## Hf3TeSe2H3I3 [Cm]
r²SCAN results
remark: doubtful: it includes the strain energy of another functional's geometry
mixing enthalpy with respect to R3m HfTeHI and R3m HfSeHI: 0.522 meV/atom